Computed values

RPBE ΔSCF on r²SCAN+rVV10 geometries predicts that a C atom (in C8H10O2Ru; bonded to O and Ru, and to 3 Mo of the surface; one of 2 alike) of the adsorbed product of the step Ru(dmbd)(CO)3 → Ru(dmbd)(CO)2* + CO* (dmbd = 2,3-dimethylbutadiene) on bare Mo(110) surface (adsorbed at a surface density of 0.89 × 10¹⁴ per cm²) (remark: its lab check passed, but had no case like this; the product may have lower forms) has a binding energy of the C 1s photoemission line (zero at the Fermi level, calibrated using one measured line) of 284.60 eV.

ωB97M-V/SMD//B3LYP-D4 gives the aqueous cleavage of the Si-O bond of Si(CH3)(OH)2-OSiH3 (a cluster model of a low-k organosilicate) by HF with HCl (3 further explicit waters, etchant at 1 mol/L, its parts already together, associative path) (remark: this method missed its lab check) a Gibbs energy of activation at 25 °C taken as the largest increase from the reactants or any preceding minimum of 57.8 kJ mol⁻¹ and a log10 k (Eyring, per bond, k in s⁻¹, 25 °C, 1 M preassociated etchant) of 2.7.

RPBE gives AgPt$_{5}$Si [P4/mmm, no. 123] (remark: not checked against measurements) a S$_{F}$, summed over both spins of 35.6 Å⁻², a v$_{F}$ (Fermi-surface average) of 5.55 ×10⁵ m/s and a density of states at the Fermi level of 0.816 states/(eV atom).

PBEsol on rescaled r²SCAN geometries gives an unsupported 0.72-nm-thick nanosheet with (100) faces, made of AlNi [Pm$\bar{3}$m, no. 221] (conduction along [011] at 300 K, ordered array of 6.1 oxygen adatoms per nm² on the upper face of 5 atomic layers ending in aluminum on both sides) (remark: not checked against measurements; for the clean film: a slightly lower magnetic state may exist) a ballistic conductance normalized to the clean-film value in the same crystallographic direction of 0.727.

r²SCAN ΔSCF on HSE06 geometries gives the mean line of the regular O atoms inside the amorphous SiO2 in a stack of o-HfO$_{2}$(100) on a-SiO$_{2}$ (remark: one small model of the interface; includes this model's interface dipole) a core-level O 1s binding energy (from the valence band maximum of orthorhombic HfO2, calibrated to one measured line) of 529.94 eV.

HSE06 on r²SCAN+rVV10 geometries predicts that a 5-layer stack of H-MoTe2 in AbA BcB AbA BcB AbA stacking (stacking order: bottom → top, anions: uppercase) (remark: not checked against measurements) has an average electrostatic potential at the atoms of layer 2 relative to those of layer 1 (layers numbered from the bottom) of -41.0 mV, an average electrostatic potential at the atoms of layer 3 relative to those of layer 2 (layers numbered from the bottom) of 48.9 mV, an average electrostatic potential at the atoms of layer 4 relative to those of layer 3 (layers numbered from the bottom) of -48.9 mV and an average electrostatic potential at the atoms of layer 5 relative to those of layer 4 (layers numbered from the bottom) of 41.0 mV.

ωB97M-V//ωB97X-D3(BJ) predicts that gaseous FeCl2(CO)4⁺ (doublet, cation of: tetracarbonyldichloroiron) has an electronic energy difference E(quartet) − E(doublet) of 0.27 eV and an electronic energy of the sextet relative to the doublet of 0.31 eV.

r²SCAN with HSE06 band edges gives As on Zr's site in HfZrO4 [Cmmm] (in the growth that favours it most, with chemical potentials relative to the elements of -0.76 eV for As and -8.04 eV for Zr) (remark: the host itself is unstable; the chemical potentials are unsure; not checked against measurements) a defect formation energy ΔH$_{D}$,q (q = +1, E$_{F}$ = E$_{V}$) of -1.56 eV, a defect formation energy ΔH$_{D}$,q (q = 0, E$_{F}$ = E$_{V}$) of 1.65 eV, a defect formation energy ΔH$_{D}$,q (q = -1, E$_{F}$ = E$_{V}$) of 3.84 eV and an energy of defect formation with the Fermi level at the gap centre of 1.09 eV.

transition-state theory on ωB97M-V//r²SCAN+rVV10 gives the reaction [CH3O3S]* + Ru(EtCp)2 → EtCp* + [CH3O3S]Ru(EtCp) (Ru(EtCp)2 = bis(ethylcyclopentadienyl)ruthenium) at a full inhibitor layer of methanesulfonic acid (bound by MeSO3H + OH* → CH3SO3* + H2O; 3.4 per nm²) on amorphous SiO$_{2}$ with 4.1 OH/nm² (1.45 nm² surface unit cell, gas-phase pressure of 10 Pa) (remark: not checked against measurements; from a constrained structure, not a true saddle; one patch of a glass that a learned potential made; the constraint may raise the top; the slab has a lower form; with estimated vibrations) a log10 of the first-order rate constant for reaction of the adsorbed species, in s⁻¹, at 250 °C of -25.4.

r²SCAN+rVV10//rev-vdW-DF2 gives CH$_{3}$C(CH)CH$_{3}$ on Cu(111) (remark: the same calculation in rev-vdW-DF2 missed its lab check) a formation energy relative to CH$_{4}$(g) and H$_{2}$(g) of 3.81 eV.

transition-state theory on HSE06-D3(BJ)//r²SCAN+rVV10 predicts that the reaction O-H* + Hf(NO3)4 → O-Hf(NO3)3* + HNO3 on OH- and NH-terminated β-Si$_{3}$N$_{4}$(0001) (6.0 OH/nm², 6.0 NH/nm²) (1.50 nm² surface unit cell, gas-phase pressure of 10 Pa) (remark: r2SCAN+rVV10 missed its lab check on sticking probabilities; the slab has a lower form) has a log10 k$_{r}$ (reverse reaction, k$_{r}$ in s⁻¹) at 250 °C of 12.8 and a log10 of the reaction probability per surface collision at 250 °C of -1.5.

HSE06 gives polar Pca2₁ Hf$_{0.5}$Zr$_{0.5}$O$_{2}$ with cation-site fractions of 12.5% Lu and 12.5% Ta (fully relaxed Hf$_{12}$Zr$_{12}$Lu$_{4}$Ta$_{4}$O$_{64}$ supercell, one special quasi-random structure) (remark: not checked against measurements) a calculated band-gap energy (counting any defect levels) of 5.25 eV.

LAK on r²SCAN geometries gives an In atom (neighbours O at 2.07, 2.10, 2.15, 2.16, 2.23 and 2.53 Å; nearest metal Ga at 2.96 Å; 4.64 Å from the defect) at an O vacancy (charge +1; the missing O was bonded to 2 In and 1 Ga; nearest metals In at 1.9 Å, In at 2.2 Å, Ga at 2.9 Å, Ga at 3.2 Å and Zn at 3.2 Å) in underdense amorphous InGaZnO$_{4}$ of density 5.53 g/cm³ (remark: a learned potential made the glass; this form is never the stable one in HSE06) a s-orbital spin population in the atom's PAW sphere of 0.002 electrons, a p spin population ρ$_{p}$ inside the atom's PAW sphere of 0.001 electrons and a d component of the site-projected spin magnetisation (PAW sphere) of 0.001 electrons.

r²SCAN+rVV10 gives La+Ta co-substituted ZrO$_{2}$ with the tetragonal P42/nmc structure (cation-site fractions: 12.5% La, 12.5% Ta) (fully relaxed Zr$_{24}$La$_{4}$Ta$_{4}$O$_{64}$ supercell, one special quasi-random structure) an effective coordination number of O of 3.0 and an average bond length of O of 2.139 Å.

r²SCAN ΔSCF on r²SCAN+rVV10 geometries gives a C atom (in C4O4W; bonded to O and W; one of 3 alike) of reacted W(CO)6 (split into C4O4W (on Ir and O) and 2 × CO (on Ir)) on 0.25 ML O(fcc)/Ir(111)-(2×2) (adsorbed at a surface density of 0.98 × 10¹⁴ per cm²) (remark: its lab check passed, but had no case like this; other products may be lower) a binding energy of the C 1s photoemission line (zero at the Fermi level, calibrated using one measured line) of 285.34 eV.

PBE0-D3(BJ) predicts that the gas-phase reaction SbH2(NCO) → SbH + HNCO has a modulus of the imaginary harmonic frequency of the transition structure of 1333 cm⁻¹, a breaking Sb-H bond length in the transition state of 1.870 Å, a breaking Sb-N bond length in the transition state of 2.231 Å and a N-H distance of the forming bond at the TS of 1.314 Å.